Calculated properties

When the I interstitial in Pd [Fm3̄m, #225] (lowest-energy site, I referenced to gas-phase I2) is calculated with PBEsol on rescaled r2SCAN geometries (remark: not checked against measurements; run without spin, though r2SCAN would give the crystal moments; the small cell strains the interstitial, raising its energy), the solution energy (without zero-point energy) is 4.48 eV and the solution energy (with zero-point energy from r2SCAN) is 4.50 eV. When the band of the antisymmetric N-C stretch of CH3 bonded to N (mixed with the rock of CH3 bonded to N; the lower in wavenumber of 2 such; 2 modes per cell) at the reacting site after the step Ta(NMe2)5 → Ta(NMe2)4* + NMe2* on clean Ru(0001) surface (computational cell 1.0 nm² in area) is calculated with rev-vdW-DF2 (remark: not checked against measurements; the product may have lower forms), the infrared intensity (per cell, field normal to the surface) is 0.1 km/mol. We ran one-shot HSE06 on r2SCAN+rVV10 orbitals and geometries on a (0001) slab in vacuum with 7 cation layers cleaved from bulk wurtzite GaN (space group P6_3mc) (2×2 supercell, 3 × (OH⁻ on the +P face, H⁺ on the −P face), 1 Y_Ga per 35 Å² cell in the outermost −P cation layer) (remark: not checked against measurements; sensitive to the arrangement of H; the k-mesh can miss a band edge) and found that its ionisation energy (polarization's positive face) is 5.69 eV, its ionisation energy (polarization's negative face) is 5.06 eV, its electron affinity (polarization's positive face) is 2.63 eV, its electron affinity (polarization's negative face) is 2.00 eV and its calculated band gap (counting any surface states) is 3.06 eV. When O diffusing interstitially in Re [P6₃/mmc, #194] (at the highest-energy saddle point for 3D diffusion, O coordinated by 4 Re) is calculated with r2SCAN, the shortest O-Re distance is 1.92 Å, the distance of O from the nearest ideal Re site is 1.56 Å and the length of O's hop is 1.64 Å. When a bilayer of α-In2Se3-type In2Te3 (fourfold side down) in AbBcA AbBcA stacking (atomic planes listed from the bottom, A/B/C for anions and a/b/c for cations) is calculated with HSE06-D3(BJ) on r2SCAN+rVV10 geometries (remark: not checked against measurements; a layer's own planes slip at some shifts, so it may keep its form only by symmetry), the electrostatic potential step (vacuum above minus below) is -2001.4 mV. We ran ωB97M-V//ωB97X-D3(BJ) on the product complex for the gas-phase ligand-exchange reaction PtCl₂(CO)₂ + Al(C₂H₅)₃ → Pt(C₂H₅)Cl(CO)₂ + Al(C₂H₅)₂Cl (2S+1 = 1) (remark: not checked against measurements) and found that its enthalpy at 298 K relative to the separated reactants is -206.6 kJ/mol. When a pair made of substitutional Cl on the C site and the F interstitial in 4H-SiC [P6₃mc, #186] (hexagonal C site, spin moment 1 μB in charge state +1 and 0 μB in charge state 0) is calculated with HISS (remark: other motions may carry the capture; such barriers missed their lab check, and real ones can be far lower), the Marcus capture barrier (electron capture at charge +1) is 0.05 eV. When the gas-phase dissociative electron attachment e⁻ + Se(NHMe)(NEtMe) → Se(NHMe)⁻ + NEtMe is calculated with r2SCAN-D4//ωB97X-D3(BJ) (remark: not checked against measurements), the thermochemical threshold energy at 0 K is 0.32 eV. When the etch step (*Ge)2(*GeH)Ge(SH) + HF(g) + H2O(g) → (*Ge)(*GeH)GeF(SH) + *GeH + H2O(g) (HF breaking the Ge-Ge back bond, with H2O as the proton's relay) on (2×1)-reconstructed Ge(100) with SH/H-capped dimers (one of each per dimer), every SH on the same side of the row (initial-state site: d(Ge–S) = 2.26 Å, d(Ge–Ge) = 2.45, 2.46, 2.50 Å, cell area 1.28 nm²) is calculated with rev-vdW-DF2//r2SCAN+rVV10 (remark: not checked against measurements; a better way to the gas may need less), the desorption energy of the gaseous product is 0.44 eV. We ran HSE06 ΔSCF on r2SCAN+rVV10 geometries on a C atom (in C5H7O2; bonded to 3 H and C; one of 2 alike) of reacted acetylacetone (enol) (split into C5H7O2 (on Zn) and H (on O)) on hydroxylated wurtzite ZnO(101̄0) with 3.0 on-top OH, 3.0 μ-OH and 3.0 H₂O per square nanometre (surface coverage 0.75 nm⁻²) (remark: other products may be lower) and found that its core-level C 1s binding energy (from the vacuum level of the adsorbate-free surface, calibrated to one measured line) is 290.11 eV. We ran rev-vdW-DF2 on the dissociation SiH₂I₂* → SiHI₂* + H* on the mixed Ru/Si-terminated RuSi(110) surface (CsCl structure) precovered with 3.1 PF₃ per nm² (slab area 0.97 × 10⁻¹⁴ cm² per cell) (remark: this method missed its lab check on clean surfaces' barriers; the clean surface's value is doubtful) and found that its energy of the transition state less that on the clean surface, both relative to the gas is 0.84 eV. We ran RPBE-D3//r2SCAN+rVV10 on Si(OEt)4 adsorbed on hydroxylated monoclinic HfO2(001), with 7.6 bridging OH per nm² (molecularly adsorbed at 0.95 per nm²) (remark: not checked against measurements) and found that its adsorption energy (negative if bound) is -1.28 eV. When SiGe (space group F-43m) doped with Se to 1.5×10²¹ cm⁻³ (6.25% substitution of Ge) (neutral dopants arranged periodically in an ordered alloy, fixed undoped r2SCAN cell, without spin-orbit interaction) is calculated with r2SCAN (remark: not checked against measurements; its carriers are neither clearly free nor bound), the shift of the valence band edge on doping (aligned at the host's cores) is -0.189 eV, the spectral weight kept by the valence band edge is 94 % and the share of the valence band edge on Se is 3.4 %. We ran LC-ωPBE-D3(BJ)/SMD//B3LYP-D4 on acid-assisted Si–F hydrolysis of Si(OH)₃-F in water (acid: H₃O⁺) (associative attack at 1 molar etchant, with 4 more water molecules included explicitly) (remark: this method missed its lab check; probably too high, as the hydronium must stay beside the bond) and found that its Gibbs energy barrier at 25 °C (largest rise from the reactants or any minimum reached first) is 89.1 kJ/mol and its log10 of the Eyring rate per bond in s⁻¹ (25 °C, 1 mol/L of etchant) is -2.8. When F on O's site next to Y on Hf's site in HfSiO4 [I41/amd] (charge +1, spin 1/2, about Cs symmetry, nucleus: O with 1 Si at 1.69 Å, 1 Hf at 2.27 Å and 1 Y at 2.45 Å, with the most spin) is calculated with HSE06, the isotropic ¹⁷O hyperfine coupling a is -45.2 MHz, the axial ¹⁷O hyperfine coupling b (A∥ = a + 2b) is -109 MHz, the quadrupole coupling eQVzz/h of ¹⁷O is -11.8 MHz, the field-gradient asymmetry η is 0.63, the net spin on the atom (in its Voronoi cell) is 0.711 electrons and the net s spin on the atom (in its PAW sphere) is 0.011 electrons. When dissolved Cr in AuAl2 [Fm-3m] (rich limits set by the pure elements or spontaneous vacancies, ignoring other compounds) is calculated with RPBE on r2SCAN geometries (remark: the same calculation in r2SCAN missed its lab check), the equilibrium activation energy of diffusion by Al vacancies, from its most stable site (Au-rich) is 1.70 eV and the equilibrium activation energy of diffusion by Al vacancies, from its most stable site (Al-rich) is 2.33 eV. When the band of the umbrella of CH3 bonded to Ir (one mode per cell) at the reacting site before the step Me* → CH2* + H* (earlier: Me is adsorbed alone) on clean Ir(111) surface (computational cell 1.0 nm² in area) is calculated with PBEsol (remark: not checked against measurements), the infrared intensity (per cell, field normal to the surface) is 0.8 km/mol. We ran rev-vdW-DF2 on the reaction HI* → H* + I* on Mo(110) precovered with 10.7 F per nm² (1.12 nm² cell) (remark: this method missed its lab check on clean surfaces' barriers; the layer has a lower arrangement that the search missed; the layer rearranges into a higher form than its reference, and a lower one may exist; any barrier to entering the layer is left out; the saddle is mainly another motion than the bond's breaking; the top lies below the separated reactants or products) and found that its energy of the transition state relative to the gas-phase reactant is -0.62 eV. When an ordered monolayer of the phosphonic acid C12H27O3P (R-PO(OH)2 → RPO3H* + ½ H2, R = dodecyl) on bare CoSi2(111), ending in a Si-Co-Si trilayer (4.1 molecules per nm², 2 per cell) is calculated with rev-vdW-DF2 (remark: this kind of calculation missed its lab check; such changes were mostly too negative; a proton has passed between the heads, so the equation gives their average form; includes a rearrangement of the surface), the change in work function on coating is -3.07 eV. We ran ωB97M-V//r2SCAN+rVV10 on the reaction Al(SCH3)3* → Al vacancy + Al(SCH3)3(g) at a top Al atom (originally bonded to 3 F and 3 O) on fluorinated α-Al₂O₃(0001), θ(F) = 10.2 nm⁻² (rebuilt surface, 1.37 nm² simulation cell) (remark: not checked against measurements; a state may be metastable; the surface has many rebuilt forms, and lower ones may exist) and found that its desorption energy of the etch product is 5.76 eV. We ran r2SCAN on In migration by the vacancy mechanism in wurtzite BeO [P63mc] (path: the lowest for long-range travel within one plane, on Be's site, paired with a vacancy of Be, charge -1) (remark: a rival form or path lies close; not checked against measurements) and found that its migration barrier at a hydrostatic volume change of -1.5% is 2.225 eV, its migration barrier at a hydrostatic volume change of +1.5% is 2.101 eV, its migration barrier at -2% biaxial strain in the (001) plane is 2.329 eV, its migration barrier at +2% biaxial strain in the (001) plane is 1.918 eV, its migration barrier at -1% strain under uniaxial stress along [100] in the most favourable orientation is 2.294 eV and its migration barrier at +1% strain under uniaxial stress along [100] in the most favourable orientation is 2.145 eV. We ran r2SCAN+rVV10//rev-vdW-DF2 on the CC(O)CC(CF₂)O* → CCCC(CF₂)O* + O* step on the (001) face of Al/Cu-terminated η2-CuAl, indexed with b < c < a (remark: not checked against measurements) and found that its reaction energy (each species adsorbed separately) is -0.84 eV. We ran ωB97X-D3(BJ) on gaseous Ti(N(CH3)2)2(SiClF2)Cl and found that its dipole moment is 5.23 D. When a two-dimensional ZrOF₂ monolayer with the NbOI₂-type lattice (optimized after seeding polar displacements) is calculated with r2SCAN+rVV10 (remark: it has no polar well; another form is lower than the polar one), the lattice constant along the metal-oxygen chain axis is 3.953 Å, the lattice constant along the halogen-bridged axis is 6.728 Å and the metal dimerization (long minus short metal-metal distance across the halogen bridges) is 0.000 Å. When a pair made of substitutional Al on the Zr site and substitutional Y on the Zr site in HfZrO₄ [Pc, #7] (ordered alloy, lowest-energy configuration for each charge state) is calculated with r2SCAN (remark: the pair may not be bound; not checked against measurements), the relaxation volume (charge -2, Fermi level at the valence band top) is 4.2 Å³, the relaxation volume (charge -2, Fermi level at the conduction band bottom) is 0.0 Å³, the slope of the formation energy with tensile biaxial strain in the (001) plane (charge -2, Fermi level at the valence band top) is -66 meV/% and the slope of the formation energy with tensile strain under uniaxial stress along [100] (charge -2, Fermi level at the valence band top) is -5 meV/%. When Ce-doped InGaZnO₄ (R3m, 11.1% of In sites substituted, 1.4×10²¹ cm⁻³) (gallium and zinc occupying different crystal layers, neutral dopant superlattice, r2SCAN cell parameters of the undoped host, SOC excluded) is calculated with r2SCAN (remark: not checked against measurements; dopant states pin the Fermi level, so the carrier count is an estimate), the mean energy of the second-lowest majority-spin Ce f level in the conduction band (above the valence band edge) is 4.06 eV, the bottom of the second-lowest majority-spin Ce f level in the conduction band (above the valence band edge) is 3.74 eV, the top of the second-lowest majority-spin Ce f level in the conduction band (above the valence band edge) is 4.23 eV, the filling of the second-lowest majority-spin Ce f level in the conduction band is 0.0 % and the share on Ce of the second-lowest majority-spin Ce f level in the conduction band is 90 %. We ran r2SCAN on an O atom (bonded to 3 In and 1 Zn; 3.38 Å from the defect) at an O vacancy holding one H (charge +1; as H on metal; the missing O was bonded to 2 In and 2 Zn; nearest metals Zn at 1.9 Å, Zn at 2.0 Å, In at 2.2 Å, In at 2.4 Å and Ga at 3.3 Å) in amorphous In-Ga-Zn oxide (In:Ga:Zn = 5:1:3) (remark: not checked against measurements; a learned potential made the glass; without the cell's charged background, about 0.2 eV higher per unit of positive charge; with the core hole its sign may differ) and found that its initial-state O 1s binding-energy shift (relative to its element's mean in the defect-free film) is -0.05 eV and its initial-state O 1s binding-energy shift (relative to the same atom without the defect) is 0.03 eV. We ran ωB97M-V/SMD//B3LYP-D4 on the reaction of GaCl₂(H₂O)–NHGa(OH)₂(H₂O) (model compound for GaN) with HF and the H₃O⁺ ion that cleaves the Ga–N linkage in water (explicit solvation by 3 extra waters, 1 molar etchant in preassociated form, bond from metal to entering group formed first) (remark: this method missed its lab check; the metal has fewer neighbors than in many solids, so may react far more easily than its film; the metal may hold too few waters; ωB97M-V's barriers on metals are below measured ones; forms with a further bridge, which can be much lower, were left out) and found that its Gibbs energy barrier at 25 °C (largest rise from the reactants or any minimum reached first) is 63.7 kJ/mol and its log10 of the Eyring rate per bond in s⁻¹ (25 °C, 1 mol/L of preassociated etchant) is 1.6. When N on O's site near the interface of amorphous HfO2 on amorphous InGa3Zn2O8 (1.9 Å into the amorphous HfO2 from interface 1, at a site bonded to 3 Hf + 1 Zn) is calculated with HSE06 (remark: one site in one model; includes a wider rearrangement of the stack; not converged with the cell's size; this method missed its lab check), the effective correlation energy U (charge +4) is 1.12 eV, the effective correlation energy U (charge +3) is 0.28 eV and the effective correlation energy U (charge +2) is -1.19 eV. When an O atom (bonded to 4 In; 3.89 Å from the defect) at interstitial H (charge +1; as a hydroxyl; nearest metals In at 2.6 Å, In at 2.7 Å, Ga at 2.7 Å, In at 2.8 Å and In at 3.0 Å) in amorphous In-Ga-Zn oxide (In:Ga:Zn = 2:1:2) is calculated with r2SCAN (remark: such values missed their lab check; a learned potential made the glass), the quadrupole coupling C_Q of ¹⁷O is -2.82 MHz and the field-gradient asymmetry η is 0.74. When the reaction YCl3* + NH3(g) → YCl3(NH3)* at a top Y atom (originally bonded to 5 O) on bare bixbyite Y2O3(111) (1.94 nm² cell) is calculated with r2SCAN+rVV10 (remark: not checked against measurements; a state may be metastable), the reaction energy of the ligand's uptake is -0.32 eV. We ran detailed balance with unit sticking on optB88-vdW//rev-vdW-DF2 on HfI₄ adsorbed on the Hf/N-terminated HfN(100) surface (remark: the same calculation in rev-vdW-DF2 missed its lab check on binding energies) and found that its log10 of the desorption rate constant in s⁻¹ (200 °C) is -33.6, its log10 of the desorption rate constant in s⁻¹ (300 °C) is -24.6 and its log10 of the desorption rate constant in s⁻¹ (400 °C) is -18.3.